Calculations on MgV2O4 (P1) with r2SCAN+U shifted to the HSE06 gap yield a refractive index at 589 nm for light polarized at 52° to a of 2.11, a refractive index at 589 nm in a direction 26° from the b axis of 2.19 and a refractive index n for 589 nm light polarised at 31° to the c axis of 2.26.